HSE06 ΔSCF on r²SCAN+rVV10 geometries gives a surface F atom (bonded to Hf; accepting an H bond from F; 1.5 Å below the adsorbate-free surface's top heavy atom) beside intact adsorbed HF on amorphous HfO<sub>2</sub> bearing 6.7 fluorine atoms per square nanometer (areal coverage of 0.84 per square nanometer) (remark: its lab check passed, but had no case like this; one small patch, and a learned potential made the glass; the surface is metastable, as it has a lower form; at best metastable, as a reacted form is lower; a bond of the surface opens) a BE(F 1s) relative to E<sub>vac</sub> of the surface prior to adsorption (single-line experimental calibration) of 691.80 eV.